LaMg11Pt (C2/m) by DFT-r2SCAN => elastic constant (C11) 83.8 GPa, elastic constant (C12) 29.2 GPa, elastic constant (C13) 24.5 GPa, elastic constant (C22) 80.9 GPa, elastic constant (C23) 35.9 GPa, elastic constant (C33) 84.8 GPa
C7H12O2 (P21) by r2SCAN+rVV10 => elastic constant (C44) 4.8 GPa, elastic constant (C55) 7.1 GPa, elastic constant (C66) 4.2 GPa, elastic constant (C15) 1.2 GPa, elastic constant (C25) -1.7 GPa, elastic constant (C35) 0.4 GPa
CsRbSe5 (Cm) by r2SCAN+rVV10 => elastic constant (C44) 8.4 GPa, elastic constant (C55) 14.4 GPa, elastic constant (C66) 14.7 GPa, elastic constant (C15) -7.3 GPa, elastic constant (C25) -4.5 GPa, elastic constant (C35) -2.6 GPa
Na2CaP2S6·8H2O (C2/c) by r2SCAN+rVV10 => elastic constant (C46) 4.9 GPa
Ag4TeO5 (C2/c) by DFT-r2SCAN => elastic constant (C11) 101 GPa, elastic constant (C12) 68.1 GPa, elastic constant (C13) 48.4 GPa, elastic constant (C22) 94.3 GPa, elastic constant (C23) 52.5 GPa, elastic constant (C33) 77.0 GPa
LaPd4Sn2 (I4/mcm) by DFT-r2SCAN => elastic constant (C11) 157 GPa, elastic constant (C12) 106 GPa, elastic constant (C13) 105 GPa, elastic constant (C33) 162 GPa, elastic constant (C44) 34.7 GPa, elastic constant (C66) 10.3 GPa
Sc2ZnS (Cmcm) by DFT-r2SCAN => elastic constant (C44) 54.4 GPa, elastic constant (C55) 89.0 GPa, elastic constant (C66) 55.8 GPa
Cs2Y2PuS6 (C2/m) by r2SCAN+rVV10 => elastic constant (C46) 6.1 GPa
Bi2SnF8 (C2/m) by DFT-r2SCAN (remark: elastically unstable) => elastic constant (C11) 153 GPa, elastic constant (C12) 50.9 GPa, elastic constant (C13) 36.5 GPa, elastic constant (C22) 145 GPa, elastic constant (C23) 55.0 GPa, elastic constant (C33) 121 GPa
ZnFe(CO3)2 (P-1) by r2SCAN+U => elastic constant (C45) 6.0 GPa, elastic constant (C46) -4.3 GPa, elastic constant (C56) -0.7 GPa
YScNb2Ge2 (P4mm) by DFT-r2SCAN => elastic constant (C11) 154 GPa, elastic constant (C12) 129 GPa, elastic constant (C13) 60.3 GPa, elastic constant (C33) 201 GPa, elastic constant (C44) 64.2 GPa, elastic constant (C66) 108 GPa
Ag7NiF12 (R-3) by r2SCAN+U => elastic constant (C11) 36.6 GPa, elastic constant (C12) 17.5 GPa, elastic constant (C13) 16.2 GPa, elastic constant (C33) 31.0 GPa, elastic constant (C44) 7.0 GPa, elastic constant (C14) 1.2 GPa
MgPtSn2 (Cmcm) by DFT-r2SCAN => elastic constant (C44) 18.1 GPa, elastic constant (C55) 27.6 GPa, elastic constant (C66) 2.4 GPa
BaN4 (P-1) by DFT-r2SCAN => elastic constant (C44) 20.6 GPa, elastic constant (C55) 39.7 GPa, elastic constant (C66) 9.8 GPa, elastic constant (C14) -0.6 GPa, elastic constant (C15) -10.9 GPa, elastic constant (C16) 1.6 GPa
Sc3Ni4P4 (Immm) by DFT-r2SCAN => elastic constant (C11) 289 GPa, elastic constant (C12) 124 GPa, elastic constant (C13) 93.0 GPa, elastic constant (C22) 239 GPa, elastic constant (C23) 84.9 GPa, elastic constant (C33) 334 GPa
Hf3Rh2Pd (P4/mmm) by DFT-r2SCAN => elastic constant (C11) 190 GPa, elastic constant (C12) 184 GPa, elastic constant (C13) 161 GPa, elastic constant (C33) 223 GPa, elastic constant (C44) 52.0 GPa, elastic constant (C66) 50.9 GPa
AuAlTe2 (Ibam) by r2SCAN+rVV10 => elastic constant (C11) 64.3 GPa, elastic constant (C12) 19.7 GPa, elastic constant (C13) 17.6 GPa, elastic constant (C22) 21.3 GPa, elastic constant (C23) 13.7 GPa, elastic constant (C33) 55.6 GPa
Y2ScSe4 (Imma) by r2SCAN+rVV10 => elastic constant (C11) 101 GPa, elastic constant (C12) 48.8 GPa, elastic constant (C13) 22.4 GPa, elastic constant (C22) 122 GPa, elastic constant (C23) 19.9 GPa, elastic constant (C33) 156 GPa
NiSb3(PO4)6 (R3) by r2SCAN+U => elastic constant (C15) 1.3 GPa
Al(OH)2I·2H2O (C2/c) by r2SCAN+rVV10 => elastic constant (C11) 57.6 GPa, elastic constant (C12) 11.8 GPa, elastic constant (C13) 26.2 GPa, elastic constant (C22) 22.9 GPa, elastic constant (C23) 17.3 GPa, elastic constant (C33) 52.1 GPa
C34H20CaO8 (P-1) by r2SCAN+rVV10 => elastic constant (C24) 1.4 GPa, elastic constant (C25) 15.4 GPa, elastic constant (C26) -0.2 GPa, elastic constant (C34) -4.2 GPa, elastic constant (C35) 43.7 GPa, elastic constant (C36) 1.4 GPa
EuAl3(BO3)4 (C2) by DFT-r2SCAN => elastic constant (C46) -3.4 GPa
MoRhPt6 (C2/m) by DFT-r2SCAN => elastic constant (C11) 417 GPa, elastic constant (C12) 228 GPa, elastic constant (C13) 190 GPa, elastic constant (C22) 403 GPa, elastic constant (C23) 226 GPa, elastic constant (C33) 432 GPa
TaV4Sb4 (I4/m) by DFT-r2SCAN => elastic constant (C16) 14.2 GPa